DFT results

According to DFT (LDA), bilayer CdCl2 (parallel stacking) sliding AbC AbC to AbC BcA (stacking listed bottom to top, anions in uppercase) (remark: not checked against measurements; the LDA lacks long-range dispersion) has an interlayer binding energy (in AbC BcA stacking) of 7.08 meV/Å². At the ωB97M-V//r2SCAN+rVV10 level, the ligand transfer F* + AlCl(CH3)2 → Cl* + AlF(CH3)2, which hands Cl to a top La atom (originally bonded to 9 F; already with 2 Cl in place of as many F) on LaF3(0001) slab (1.33 nm² slab cell) (remark: r2SCAN+rVV10 missed its lab check on barriers; a higher saddle may lie on the way; a lower path may exist; the saddle may be that of another motion) shows an activation barrier relative to the adsorbed state of 0.55 eV, a TS energy relative to separated reactants of -1.33 eV and an Ea,rev (from the adsorbed products) of 1.02 eV. According to DFT-PBEsol, a single W adatom on the Mo(110) surface alloy with 25 at.% Zn in the outermost layer (remark: the same calculation in r2SCAN+rVV10 missed its lab check on metal adatoms; the added element's arrangement is assumed) has an adatom binding energy relative to the free atom (negative = bound) of -7.245 eV. At the rev-vdW-DF2//r2SCAN+rVV10 level, the reaction N-H* + N-Ti(NMe2)3* → (N)2Ti(NMe2)2* + HNMe2 (later ligand exchange; following N-H* + Ti(NMe2)4 → N-Ti(NMe2)3* + HNMe2; the grafted Ti is bonded to one NH of the surface) on (0001) surface of β-Si3N4 covered with NH2 (6.0 nm⁻²) and NH (6.0 nm⁻²) (A_cell = 1.50 nm²) (remark: not checked against measurements) shows an E_rxn to the separated products, at the best site found of 0.46 eV. At the PBEsol (partly with r2SCAN force constants) + T-matrix and Boltzmann transport level, an interstitial Fe atom in wurtzite zinc oxide (charge state +3, 5 unpaired electrons, free-carrier scattering neglected, defect concentration 1 × 10²⁰ cm⁻³, directionally averaged) (remark: the same calculation in r2SCAN missed its lab check on dopants that give free carriers; the defect's scattering is probably a little low; leaves out scattering by the defect's spin or reorientation) shows a lattice thermal conductivity at 300 K with a boundary scattering length of 20 nm of 6.82 W/m·K, a lattice thermal conductivity at 300 K with a boundary scattering length of 100 nm of 10.6 W/m·K and a lattice thermal conductivity at 300 K with a boundary scattering length of 1000 nm of 15.1 W/m·K. At the r2SCAN+rVV10 level, one Bi atom on free-standing graphene with a four-atom hole (one C and its three neighbours) whose 6 rim atoms each carry one H (remark: this method missed its lab check) shows an E_ads at the most favorable site, referenced to the isolated atom, positive for binding of 0.36 eV and a ΔE at the most stable site, relative to an adatom on the defect-free sheet of -0.18 eV. At the r2SCAN+rVV10 level, rock salt Zn0.67Mg0.33O with Ca on 16.7% of the cation sites (stress-free, one quasi-random Zn24Mg16Ca8O48 cell) (remark: this method missed its lab check) shows an E − Ewz of -42.5 meV per formula unit. According to DFT-HSE06, a complex of Y on the Zr site and C on the O site in monoclinic zirconia in P21/c, no. 14 (charge +2, spin 1/2, on the O site with 3 Zr at a mean 2.09 Å, about C1 symmetry, nucleus: O with 1 C at 1.40 Å and 3 Zr at 2.24 to 2.57 Å, 1.4 Å from the atom with the most spin) has an isotropic hyperfine parameter a for ¹⁷O of -8.89 MHz, an anisotropic ¹⁷O hyperfine coupling constant b (A∥ = a + 2b) of -13.7 MHz, a quadrupolar coupling constant χ of oxygen-17 of -7.56 MHz, an asymmetry of the EFG tensor of 0.60, a local spin population from Voronoi analysis of 0.086 electrons and a s-orbital spin population in the atom's PAW sphere of 0.001 electrons. At the DFT-r2SCAN level, interstitial H near the interface of pseudomorphic Al0.5Ga0.5N on GaN(0001) (0.1 Å into the Al0.5Ga0.5N from interface 2, the N face, (000-1), of GaN against Al0.5Ga0.5N, bonded to 1 Ga + 1 N at charge +1, bonded to 2 Al + 1 Ga at charge -1, Fermi level at the VBM of GaN, against H2 molecules) (remark: one site in one model; not checked against measurements) shows a formation energy (q = +1) of -0.05 eV, a formation energy (q = 0) of 2.87 eV and a formation energy (q = -1) of 4.14 eV. At the PBEsol on rescaled r2SCAN geometries level, cleavage fracture on (11-22) planes in hexagonal aluminum nitride in P63mc, no. 186 (wurtzite structure, corrugated cleavage surface, 0.31 Å interlock between the halves, Al and N terminations) (remark: not checked against measurements; this cut was chosen for its relaxed work, and a flat one may break fewer bonds) shows a maximum traction under rigid separation (estimated at the r2SCAN peak-traction opening) of 56.2 GPa. According to PBEsol on r2SCAN geometries, a primary knock-on nitrogen atom in disilicon dinitride oxide (sinoite (c < b < a), bonded to 3 Si, 200-atom model, 0 K, kick ~3° from a bond line, into that neighbour, 3° from aiming at a bonded neighbour, 167° off c, trajectory line 0.1 Å from the Si atom 1.7 Å ahead, 74 eV knock-on, one trajectory) (remark: not checked against measurements) has an excess energy of the relaxed damaged cell over the undamaged cell of 8.60 eV. According to LAK on r2SCAN geometries, a Ga atom (bonded to 4 O; 2.88 Å from the defect) at interstitial H (charge +1; as a hydroxyl; nearest metals Zn at 2.3 Å, Zn at 2.4 Å, Ga at 2.5 Å, Zn at 2.6 Å and Ga at 2.7 Å) in amorphous In-Ga-Zn oxide (In:Ga:Zn = 1:3:6) (remark: such values missed their lab check; a learned potential made the glass) has a gallium-71 quadrupolar coupling C_Q of 10.9 MHz.